Simulation summary

With r2SCAN with semicore states, we obtain for a Zn atom (bonded to 4 O at 1.89 to 2.05 Å) (the higher in coupling of 2 such) in InGaZnO4 (amorphous, low density, 4.75 g/cm³) (defect-free, quenched sample 5) (remark: such values missed their lab check; a learned potential made the glass) an electric quadrupole interaction constant C_Q(⁶⁷Zn) of 24.5 MHz.